First-principles data

Ge2SeS (Pmc21, No. 26) by rev-vdW-DF2 => magnetic moment 0.0 μ_B/atom
V2MoB6 (P6/mmm, No. 191) by r2SCAN => magnetic moment 0.0 μ_B/atom
Nb4B3C2 (Cmcm, No. 63) by PBE => magnetic moment 0.0 μ_B/atom
Be2BrF3 (P21, No. 4) by r2SCAN => magnetic moment 0.0 μ_B/atom